Simulation summary

freestanding (110)-oriented tetragonal ZrO$_{2}$ (P42/nmc) thin film with a thickness of 6 cation layers, hkl in the 3.6 × 3.6 × 5.2 Å cell setting, NH-for-O substitution at 1 per 26 Å² on each face / LDA on r2SCAN+rVV10 geometries (remark: not checked against measurements; the bare film is only metastable; it may have no barrier to the lower form; only metastable) / reaction energy relative to the bare film per O replaced by NH, with NH$_{3}$ consumed and H$_{2}$O released (negative if favorable): 0.887 eV